Formula, System, Theory, Remark, Energy change on moving the solute from a substitutional site in bulk Cu to the segregation site [eV]
Ta-doped Σ3 (111)[1-10] symmetric tilt grain boundary of fcc Cu, "Cu-site substitution in the boundary plane, coverage one solute per 0.66 nm²", DFT (r2SCAN), this method missed its lab check, 0.05